Simulation summary

GGA-PBEsol run on monoclinic SnPb2CdS4 [No. 12] finished: transverse speed of sound in a polycrystal = 1.971 km/s, elastic Debye temperature = 228.9 K
r²SCAN run on Nb2Co4Al3 [P-3m1] finished: transverse speed of sound in a polycrystal = 3.523 km/s, elastic Debye temperature = 492.3 K
GGA-PBEsol run on Ca2Pb4Se3S3 [P2/m] finished: transverse speed of sound in a polycrystal = 2.192 km/s, elastic Debye temperature = 244.4 K
r²SCAN run on monoclinic PtSnO4 [No. 10] finished: transverse speed of sound in a polycrystal = 3.219 km/s, elastic Debye temperature = 473.8 K